Computed values

compound	space group	theory	longitudinal speed of sound in a polycrystal [km/s]	transverse speed of sound in a polycrystal [km/s]	elastic Debye temperature [K]
BaKSb	No. 216	PET-OMat-S (machine-learned potential)	2.997	1.462	135.1
In2AgNi3Au2	No. 21	r2SCAN	3.851	1.498	203.1
Ag4AuRh	No. 47	PBEsol	4.039	1.860	246.8
GaAuTi	No. 216	MACE-MPA-0 (machine-learned potential)	3.699	1.294	164.3